Calculated properties

A C atom (bonded to 3 C, and to W of the surface) of intact adsorbed benzaldehyde on bare W(110) (coverage 0.88 per nm²) was studied in RPBE ΔSCF on r2SCAN+rVV10 geometries (remark: not checked against measurements), where its core-level C 1s binding-energy shift (relative to C bonded to 3 C in gaseous benzaldehyde, after adding the adsorbate-free surface's work function) equals -1.45 eV.

Within CCSD(T) with a fixed core hole on r2SCAN+rVV10 geometries, a C atom (bonded to H, N and C; one of 2 alike) of gaseous pyrrole (isolated molecular species) is found to have a C 1s CLS relative to C coordinated to 4 H in an isolated CH4 molecule of -0.05 eV.

A C atom (bonded to H, O and 2 C; one of 4 alike) of intact adsorbed Ti(OiPr)4 on bare, distorted (100) surface of cubic TaN (surface coverage 0.65 nm⁻²) was studied in PBEsol ΔSCF on r2SCAN+rVV10 geometries (remark: not checked against measurements; the thin slab distorts; the surface is metastable, as it has a lower form; the slab is probably too thin, so it may be 0.4 eV off; the hole is probably overscreened in this small cell), where its core-level C 1s binding-energy shift (relative to C bonded to H, O and 2 C in gaseous Ti(OiPr)4, after adding the adsorbate-free surface's work function) equals -1.05 eV.

Within HSE06 ΔSCF on r2SCAN+rVV10 geometries, a C atom (bonded to 3 H and N; one of 8 alike) of intact adsorbed Hf(NMe2)4 on Si0.5Ge0.5(100) slab with one Si-bound OH and one Ge-bound H per dimer, alternating between the two sides of the row (surface coverage 0.82 nm⁻²) (remark: not checked against measurements; one random arrangement of the alloy; at best metastable, as a reacted form is lower) is found to have a core-level C 1s binding-energy shift relative to C bonded to 3 H and N in gaseous Hf(NMe2)4, a mean over 8 such atoms of -0.51 eV.

A C atom (bonded to 3 H and N; one of 8 alike) of intact adsorbed Sn(NMe2)4 on amorphous SiO2 after drying, with 1.4 free OH/nm² and exposed, strained Si centers (surface coverage 0.69 nm⁻²) was studied in HSE06 ΔSCF on r2SCAN+rVV10 geometries (remark: not checked against measurements; one small patch, and a learned potential made the glass; the surface is metastable, as it has a lower form), where its shift in C 1s binding energy from that of C bonded to 3 H and N in tetrakis(dimethylamido)tin(IV) vapour equals 0.76 eV.

Within r2SCAN ΔSCF on r2SCAN+rVV10 geometries, a C atom (bonded to 3 H and C; 1.8 Å above the adsorbate-free surface's top heavy atom; one of 2 alike) of intact adsorbed GaEt3 on OH/NH-terminated β-Si3N4(0001) with 6.0 OH nm⁻² and 6.0 NH nm⁻² (surface coverage 0.67 nm⁻²) (remark: not checked against measurements; the surface is metastable, as it has a lower form) is found to have a carbon 1s core-electron binding energy shift (ΔCEBE) relative to the C site bonded to 3 H and one C in gaseous Ga(C2H5)3 of -0.79 eV, an initial-state part of the C 1s shift (relative to C bonded to 3 H and C in gaseous GaEt3) of 0.29 eV and a C 1s CLS, final-state part, vs. C bonded to 3 H and C in GaEt3(g) of -1.08 eV.

Within HSE06 ΔSCF on r2SCAN+rVV10 geometries, a C atom (in CH3; bonded to 3 H, and to Cu of the surface) of reacted Hf(MeCp)2Me(OMe) (split into C13H17HfO (on O) and CH3 (on Cu)) on pristine Cu2O(111) (surface coverage 0.81 nm⁻²) (remark: not checked against measurements; another termination may be more stable; the surface is metastable, as it has a lower form; includes a rearrangement of the slab; other products may be lower) is found to have a core-level C 1s binding-energy shift (relative to C bonded to 3 H and Hf in gaseous Hf(MeCp)2Me(OMe)) of -0.32 eV.

A C atom (in C4H12NSi; bonded to 3 H and C; one of 2 alike) of the adsorbed product of the step SiH2(NEt2)2 → SiH2(NEt2)* + NEt2* on bare TiN(100) (coverage 0.86 per nm²) was studied in PBEsol ΔSCF on r2SCAN+rVV10 geometries (remark: not checked against measurements; the program warned about the relaxation's electronic state; the product may have lower forms; the hole is probably overscreened in this small cell), where its core-level C 1s binding-energy shift (relative to C bonded to 3 H and C in gaseous SiH2(NEt2)2, after adding the adsorbate-free surface's work function) equals -1.27 eV.

Within PBEsol ΔSCF on r2SCAN+rVV10 geometries, a C atom (bonded to 3 H and N; one of 4 alike) of intact adsorbed SiMe2(NMe2)2 on adsorbate-free Mo(110) (surface coverage 0.89 nm⁻²) (remark: not checked against measurements; at best metastable, as a reacted form is lower) is found to have a work-function-corrected C 1s BE shift (adsorbate-free surface Φ added) relative to C bonded to 3 H and N in gas-phase Me2Si(NMe2)2 of -0.35 eV.

A C atom (bonded to H and 2 C) of intact adsorbed acetylacetone (enol) on hydroxyl-covered m-HfO2(-111) with terminal OH at 2.3/nm², bridging OH at 2.3/nm² and H2O at 2.3/nm² (surface coverage 0.76 nm⁻²) was studied in r2SCAN ΔSCF on r2SCAN+rVV10 geometries (remark: not checked against measurements; at best metastable, as a reacted form is lower), where its shift in carbon 1s binding energy from that of carbon bonded to hydrogen and 2 carbon atoms in acetylacetone vapour equals 0.23 eV, its initial-state part of the C 1s shift (relative to C bonded to H and 2 C in gaseous Hacac) equals 1.29 eV and its final-state (screening) part of the C 1s shift (relative to C bonded to H and 2 C in gaseous Hacac) equals -1.06 eV.

Within r2SCAN ΔSCF on r2SCAN+rVV10 geometries, a C atom (bonded to 2 H, N and C) of intact adsorbed (3-aminopropyl)triethoxysilane on bare Ru(0001) (coverage 0.63 per nm²) (remark: not checked against measurements) is found to have a core-level C 1s binding-energy shift (relative to C bonded to 2 H, N and C in gaseous APTES, after adding the adsorbate-free surface's work function) of 0.37 eV, an initial-state part of the C 1s shift (relative to C bonded to 2 H, N and C in gaseous APTES, after adding the adsorbate-free surface's work function) of 2.49 eV and a final-state (screening) part of the C 1s shift (relative to C bonded to 2 H, N and C in gaseous APTES, after adding the adsorbate-free surface's work function) of -2.12 eV.

A C atom (bonded to H, C and 2 Co, and to Ti of the surface) of intact adsorbed dicobalt hexacarbonyl tert-butylacetylene on bare, unpassivated (001) surface of the C54 polymorph of TiSi2 (surface coverage 0.64 nm⁻²) was studied in r2SCAN ΔSCF on r2SCAN+rVV10 geometries (remark: not checked against measurements; the thin slab distorts; the surface is metastable, as it has a lower form; partly dissociated, with a bond stretched by over 18%), where its core-level C 1s binding-energy shift (relative to C bonded to H, C and 2 Co in gaseous CCTBA, after adding the adsorbate-free surface's work function) equals -2.92 eV, its initial-state part of the C 1s shift (relative to C bonded to H, C and 2 Co in gaseous CCTBA, after adding the adsorbate-free surface's work function) equals -0.95 eV and its final-state (screening) part of the C 1s shift (relative to C bonded to H, C and 2 Co in gaseous CCTBA, after adding the adsorbate-free surface's work function) equals -1.97 eV.

Within RPBE ΔSCF on r2SCAN+rVV10 geometries, a C atom (in C7H9; bonded to 3 C, and to Ir of the surface) of the adsorbed product of the step Ru(EtCp)2 → Ru(EtCp)* + EtCp* on adsorbate-free Ir(111) (surface coverage 0.98 nm⁻²) (remark: not checked against measurements; the product may have lower forms) is found to have a core-level C 1s binding-energy shift (relative to C bonded to 3 C and Ru in gaseous Ru(EtCp)2, after adding the adsorbate-free surface's work function) of -0.17 eV.

The C_O–Y_Zr pair in m-ZrO2 (charge +3, on the O site with 3 Zr at 2.05 to 2.16 Å, atom: C with 2 O at 1.30 to 1.33 Å and 2 Zr at 2.45 to 2.62 Å, part of the defect) was studied in HSE06 ΔSCF on r2SCAN geometries (remark: such values missed their lab check), where its C 1s core-level binding energy shift relative to interstitial C in charge state +4 equals -3.23 eV.

Within PBEsol ΔSCF on r2SCAN+rVV10 geometries, a C atom (bonded to 3 H and C) of intact adsorbed acetic acid on adsorbate-free Ta(110) (surface coverage 0.81 nm⁻²) (remark: not checked against measurements; at best metastable, as a reacted form is lower) is found to have a C 1s CLS (reference: C bonded to 3 H and C in AcOH gas, adsorbate-free surface WF added) of -1.23 eV.

A C atom (bonded to 3 H and N; one of 6 alike) of intact adsorbed Al(NMe2)3 on α-Al2O3 (0001) (hydroxylated, bridging OH: 15.3 nm⁻²) (surface coverage 0.73 nm⁻²) was studied in PBEsol ΔSCF on r2SCAN+rVV10 geometries (remark: not checked against measurements), where its shift in carbon 1s binding energy from that of C bonded to 3 H and N in vapor-phase tris(dimethylamino)aluminum (TDMAA) equals -1.80 eV.